DFT results

| Formula | Case | Theory | Remark | Result |
|---|---|---|---|---|
| decomposition of chemisorbed or physisorbed Al(CH3)F2 to surface-bound Al(CH3)F and F on Al/Co-terminated CoAl(110) | - | r²SCAN+rVV10//rev-vdW-DF2 | this method puts whole depositions too far uphill; the slab's lower magnetic state isn't used | reaction energy (each species adsorbed separately) 0.48 eV |
| amorphous InGaZnO4 | O atom (bonded to 1 In, 1 Ga and 1 Zn at 1.84 to 2.06 Å), defect-free, quenched sample 3 | HSE06 on r²SCAN geometries | such values missed their lab check; a learned potential made the glass | quadrupole coupling C_Q of ¹⁷O 5.29 MHz |